GGA-PBEsol predicts that LuGa2AlO6 [Cm] has a mean electron mass of 0.31 m_e.
GGA-PBE gives GaTaCGe [R3m] a volume of 17 Å³/atom.